## SrRh<sub>2</sub>Zn, (11-20)-oriented film, about 11 Å thick (on the ordered crystal's own axes), with Ru for the outermost Rh
DFT (LDA) results
computed energy band gap: 0.00 eV

## YSc<sub>2</sub>Te<sub>4</sub>, (001)-oriented film, about 13 Å thick (on the ordered crystal's own axes)
hybrid DFT (HSE06) results
electron work function: 4.69 eV

## Ca<sub>2</sub>PdZn<sub>4</sub>Si<sub>3</sub> [P-4m2], Ca-site Na, 1 in 8
optPBE-vdW results
density of states within about 0.4 eV of the Fermi energy: 0.332 states/eV per atom

## CdZn<sub>2</sub>Se<sub>3</sub>, neutral antisite Zn on the Cd sublattice in a sheet, 36-atom cell
hybrid DFT (HSE06) results
computed largest energy gap near the Fermi level: 3.158 eV
computed E<sub>LUMO</sub> − E<sub>HOMO</sub>: 3.158 eV